First-principles data

Crystal & Symmetry & Functional & Energy of formation [eV per atom] \\
\hline
orthorhombic Zr2Hf4SeS & #38 & r²SCAN+SOC & -0.77 \\